Relaxed structures from a DFT study of atomic Ni adsorbed on Ni-terminated δ-Ni2Si(100) (axes b < a < c) precovered with 15.3 Si per nm²

They can include metastable forms and reference structures, such as a clean host or a free molecule. Learned potentials proposed many of the starting structures, and made any amorphous part.

A slab (Ni49Si40), relaxed in rev-vdW-DF2 with the first 32 atoms held:
89
Lattice="10.2355 0 0 -0.551 10.2207 0 0 0 22.5" pbc="T T F"
Ni 0.311 1.679 6
Ni 7.85 4.234 6
Ni 5.154 6.789 6
Ni 2.457 9.344 6
Ni 4.737 0.949 6.646
Ni 2.041 3.504 6.646
Ni 9.58 6.059 6.646
Ni 6.883 8.614 6.646
Si 9.008 0.055 6.872
Si 6.311 2.61 6.872
Si 3.615 5.165 6.872
Si 0.918 7.72 6.872
Si 2.542 1.332 7.232
Si -0.155 3.887 7.232
Si 7.384 6.443 7.232
Si 4.687 8.998 7.232
Ni 8.507 2.226 7.459
Ni 5.81 4.782 7.459
Ni 3.114 7.337 7.459
Ni 0.417 9.892 7.459
Ni 6.777 0.401 8.104
Ni 4.081 2.956 8.104
Ni 1.384 5.511 8.104
Ni 8.923 8.067 8.104
Ni 0.762 2.154 8.508
Ni 8.3 4.709 8.508
Ni 5.604 7.264 8.508
Ni 2.907 9.819 8.508
Ni 9.268 0.329 9.154
Ni 6.571 2.884 9.154
Ni 3.874 5.439 9.154
Ni 1.178 7.994 9.154
Si 5.004 1.229 9.32
Si 2.302 3.785 9.29
Si 9.853 6.342 9.318
Si 7.146 8.89 9.276
Si 8.78 2.492 9.708
Si 6.05 5.067 9.731
Si 3.366 7.628 9.687
Si 0.693 10.158 9.706
Ni 2.799 1.603 9.904
Ni 0.112 4.17 9.9
Ni 7.656 6.722 9.881
Ni 4.944 9.276 9.908
Ni 7.264 0.886 10.642
Ni 4.516 3.445 10.613
Ni 1.876 6.075 10.69
Ni 9.45 8.579 10.69
Ni 7.809 4.183 10.999
Ni 0.227 1.544 11.145
Ni 4.987 6.726 11.122
Ni 2.328 9.171 11.201
Ni 1.982 3.491 11.546
Ni 6.862 8.548 11.525
Ni 4.673 0.874 11.604
Ni 9.516 5.994 11.571
Si 6.223 2.508 11.94
Si 8.376 10.185 12.012
Si 2.462 1.317 12.128
Si 9.994 3.806 12.116
Si 3.525 5.09 12.051
Si 7.277 6.356 12.095
Si 0.814 7.6 12.149
Si 4.666 8.907 12.132
Ni 5.824 4.693 12.452
Ni 8.404 2.279 12.585
Ni 0.422 9.913 12.783
Ni 3.152 7.287 12.87
Ni 6.719 0.241 13.14
Ni 3.964 2.909 13.097
Ni 1.218 5.357 13.121
Ni 8.764 7.806 13.12
Si 0.144 1.665 13.744
Si 2.491 9.37 13.675
Si 5.064 6.495 13.848
Si 4.666 0.865 14.123
Si 7.544 3.924 14.113
Si 6.646 8.322 14.12
Si 1.866 3.31 14.174
Si 9.237 5.699 14.175
Ni 8.573 10.042 14.334
Si 1.877 6.989 14.729
Si 0.136 8.62 14.706
Si 5.268 4.299 14.753
Si 8.034 1.728 14.97
Si 3.765 2.623 15.54
Si 0.879 5.025 15.594
Si 8.414 7.59 15.62
Si 5.947 10.208 15.563

A slab (Ni49Si40), relaxed in rev-vdW-DF2 with the first 32 atoms held:
89
Lattice="10.2355 0 0 -0.551 10.2207 0 0 0 22.5" pbc="T T F"
Ni 0.311 1.679 6
Ni 7.85 4.234 6
Ni 5.154 6.789 6
Ni 2.457 9.344 6
Ni 4.737 0.949 6.646
Ni 2.041 3.504 6.646
Ni 9.58 6.059 6.646
Ni 6.883 8.614 6.646
Si 9.008 0.055 6.872
Si 6.311 2.61 6.872
Si 3.615 5.165 6.872
Si 0.918 7.72 6.872
Si 2.542 1.332 7.232
Si -0.155 3.887 7.232
Si 7.384 6.443 7.232
Si 4.687 8.998 7.232
Ni 8.507 2.226 7.459
Ni 5.81 4.782 7.459
Ni 3.114 7.337 7.459
Ni 0.417 9.892 7.459
Ni 6.777 0.401 8.104
Ni 4.081 2.956 8.104
Ni 1.384 5.511 8.104
Ni 8.923 8.067 8.104
Ni 0.762 2.154 8.508
Ni 8.3 4.709 8.508
Ni 5.604 7.264 8.508
Ni 2.907 9.819 8.508
Ni 9.268 0.329 9.154
Ni 6.571 2.884 9.154
Ni 3.874 5.439 9.154
Ni 1.178 7.994 9.154
Si 4.999 1.228 9.316
Si 2.3 3.787 9.3
Si 9.846 6.337 9.319
Si 7.147 8.887 9.29
Si 8.773 2.491 9.72
Si 6.055 5.067 9.72
Si 3.379 7.617 9.687
Si 0.69 10.159 9.712
Ni 2.805 1.61 9.913
Ni 0.113 4.167 9.917
Ni 7.646 6.719 9.908
Ni 4.943 9.27 9.906
Ni 7.239 0.865 10.614
Ni 4.516 3.474 10.626
Ni 1.904 6.054 10.687
Ni 9.419 8.578 10.656
Ni 7.823 4.21 10.989
Ni 0.27 1.594 11.085
Ni 5.033 6.717 11.128
Ni 2.369 9.204 11.168
Ni 4.684 0.892 11.614
Ni 2.002 3.523 11.579
Ni 9.523 6.008 11.571
Ni 6.887 8.561 11.555
Si 6.229 2.535 11.889
Si 8.386 10.213 12.022
Si 2.466 1.331 12.134
Si 3.574 5.098 12.087
Si 0.833 7.635 12.057
Si 4.691 8.906 12.127
Si 10.02 3.815 12.158
Si 7.332 6.39 12.15
Ni 8.416 2.259 12.458
Ni 5.895 4.702 12.52
Ni 0.34 9.895 12.654
Ni 3.187 7.261 12.877
Ni 6.751 0.264 13.095
Ni 4.001 2.954 13.136
Ni 1.199 5.452 13.107
Ni 8.86 7.912 13.141
Si 2.541 9.318 13.57
Si -0.003 1.579 13.875
Si 5.118 6.541 13.887
Si 4.673 0.877 14.133
Si 1.789 3.34 14.089
Si 7.547 3.915 14.148
Si 6.719 8.391 14.139
Si 9.257 5.716 14.228
Ni 2.106 0.921 14.514
Si 1.756 7.088 14.677
Si 8.035 1.642 14.76
Si 5.242 4.317 14.799
Si 0.22 8.999 14.831
Si 6.459 0.024 15.532
Si 3.659 2.599 15.553
Si 0.95 5.053 15.605
Si 8.573 7.688 15.556

A slab (Ni49Si40), relaxed in rev-vdW-DF2 with the first 32 atoms held:
89
Lattice="10.2355 0 0 -0.551 10.2207 0 0 0 22.5" pbc="T T F"
Ni 0.311 1.679 6
Ni 7.85 4.234 6
Ni 5.154 6.789 6
Ni 2.457 9.344 6
Ni 4.737 0.949 6.646
Ni 2.041 3.504 6.646
Ni 9.58 6.059 6.646
Ni 6.883 8.614 6.646
Si 9.008 0.055 6.872
Si 6.311 2.61 6.872
Si 3.615 5.165 6.872
Si 0.918 7.72 6.872
Si 2.542 1.332 7.232
Si -0.155 3.887 7.232
Si 7.384 6.443 7.232
Si 4.687 8.998 7.232
Ni 8.507 2.226 7.459
Ni 5.81 4.782 7.459
Ni 3.114 7.337 7.459
Ni 0.417 9.892 7.459
Ni 6.777 0.401 8.104
Ni 4.081 2.956 8.104
Ni 1.384 5.511 8.104
Ni 8.923 8.067 8.104
Ni 0.762 2.154 8.508
Ni 8.3 4.709 8.508
Ni 5.604 7.264 8.508
Ni 2.907 9.819 8.508
Ni 9.268 0.329 9.154
Ni 6.571 2.884 9.154
Ni 3.874 5.439 9.154
Ni 1.178 7.994 9.154
Si 4.997 1.223 9.292
Si 2.302 3.789 9.293
Si 9.85 6.344 9.311
Si 7.154 8.891 9.293
Si 8.787 2.487 9.721
Si 6.056 5.075 9.722
Si 3.367 7.627 9.69
Si 0.693 10.16 9.69
Ni 2.797 1.607 9.896
Ni 0.114 4.174 9.899
Ni 7.656 6.726 9.899
Ni 4.948 9.267 9.896
Ni 7.268 0.849 10.625
Ni 4.501 3.47 10.624
Ni 1.891 6.064 10.681
Ni 9.448 8.604 10.681
Ni 7.788 4.167 11.046
Ni 0.242 1.505 11.133
Ni 4.984 6.712 11.133
Ni 2.291 9.17 11.216
Ni 4.654 0.861 11.556
Ni 1.986 3.458 11.559
Ni 9.519 5.995 11.565
Ni 6.84 8.557 11.559
Si 6.206 2.499 11.832
Si 2.455 1.261 12.113
Si 10.018 3.785 12.109
Si 3.508 5.078 12.086
Si 7.285 6.375 12.109
Si 0.804 7.6 12.114
Si 4.621 8.908 12.113
Si 8.376 10.165 12.087
Ni 8.449 2.205 12.507
Ni 5.791 4.722 12.505
Ni 3.136 7.283 12.874
Ni 0.362 9.912 12.874
Ni 6.672 0.229 13.14
Ni 3.916 2.843 13.14
Ni 1.229 5.377 13.101
Ni 8.797 7.905 13.101
Si 7.768 4.148 13.626
Si 2.439 9.325 13.689
Si 0.072 1.588 13.835
Si 5.075 6.545 13.835
Si 1.782 3.289 14.094
Si 6.682 8.344 14.094
Si 4.585 0.789 14.208
Ni 6.29 2.585 14.171
Si 9.353 5.82 14.199
Si 1.86 6.979 14.737
Si 0.127 8.62 14.736
Si 8.128 1.42 14.82
Si 5.027 4.358 14.817
Si 3.622 2.602 15.591
Si 0.942 4.991 15.604
Si 8.426 7.598 15.604
Si 5.896 10.146 15.592
